Computed values

HSE06 ΔSCF on r²SCAN geometries gives the germanium-titanium pair (Ge<sub>Si</sub>–Ti<sub>Si</sub>) in beta-Si<sub>3</sub>N<sub>4</sub> in P6<sub>3</sub>/m, no. 176 (charge 0, atom: Ti with 4 N at 1.87 to 1.89 Å, part of the defect) (remark: such values missed their lab check, which had only other elements) a Ti 2p XPS chemical shift vs. Ti on the Si site (q = 0) of -0.05 eV.